Simulation summary

Crystal; System; Functional; Remark; Result
amorphous In-Ga-O with In:Ga = 2:1; O atom (bonded to 2 In and 2 Ga at 1.94 to 2.22 Å), pristine structure from quench run 1; HSE06 on r2SCAN geometries; "such values missed their lab check; a learned potential made the glass"; quadrupole coupling C_Q of ¹⁷O -2.20 MHz
[WO2(C2HO4)(C2H2O4)(OH)(H2O)] (solvent: water); "distorted octahedral, singlet, ligand bound by 2 carboxyl O, protonated at carboxyl O ×3; ligand, in any protonation state: oxalate"; ωB97M-V/SMD//B3LYP-D4 with no outer waters; -; "HOMO energy -10.821 eV; LUMO energy (may be a diffuse state) -0.292 eV; continuum solvation energy -143.7 kJ/mol; dipole moment 13.54 D"